{"formula": "CsRbSnF₆", "sg": "P3m1", "case": "+1% biaxial strain in the (10-10) plane", "xc": "GLLB-SC", "conduction-band effective mass [mₑ]": 0.88}
{"formula": "K₃Cl₂I", "sg": "P6̄m2", "xc": "DFT-PBE", "conduction-band effective mass [mₑ]": 0.44}